Simulation summary

At the HSE06-D3(BJ)//r2SCAN+rVV10 level, the etch step (*O)3SiF + HF(g) → (*O)2SiF2 + *OH (HF breaking the Si-O back bond, with a neighbouring group of the surface as the proton's relay) on α-quartz SiO2(10-10) with 7.6 vicinal silanols per nm² (1.31 nm² cell) shows a computed initial thin-slab band gap including surface states of 7.42 eV, a HOMO level of the slab before the etch step (E_vac = 0) of -9.28 eV, a pre-reaction lowest unoccupied energy level of the slab with respect to vacuum of -1.86 eV, a computed gap between the highest occupied and lowest unoccupied levels of the thin slab at the TS, including surface states of 7.29 eV and a computed HOMO–LUMO gap of the thin slab with the reaction products adsorbed, including surface states of 7.23 eV.

According to HSE06-D3(BJ)//r2SCAN+rVV10, the etch step (*N)Si(OH)3 + H2O(g) → *NH + Si(OH)4(g) (H2O breaking the last Si-N back bond, with a neighbouring group of the surface as the proton's relay; once the site has reacted with 2 H2O) on a-Si3N4 with 4.3 NH2/nm² and 4.3 NH/nm² (at the Si that starts bonded to O at 1.63, O at 1.64, O at 1.64 and N at 1.71 Å, whose 1.71 Å bond breaks, 1.16 nm² cell) (remark: one patch of a glass that a learned potential made; one site of one small amorphous model; the surface is metastable, as it has a lower form) has a computed initial thin-slab band gap including surface states of 4.67 eV, a HOMO level of the slab before the etch step (E_vac = 0) of -5.70 eV and a pre-reaction lowest unoccupied energy level of the slab with respect to vacuum of -1.03 eV.